* monoclinic HfO₂, W dopant on a Hf site, M_tot = 1 μ_B at q = +1, M_tot = 2 μ_B at q = 0: r2SCAN ΔQ in the one-dimensional configuration coordinate diagram (+1/0) 1.72 amu^½ Å, ΔR_max between charge states +1 and 0 0.11 Å